Calculated properties

HSE06 run on Li4Ca2MgSi2N6 (C2/m) finished: calculated Eg^dir = 4.64 eV
HSE06 run on ordered AlSb0.125P0.875 (F-43m) finished: calculated electronic band gap = 1.46 eV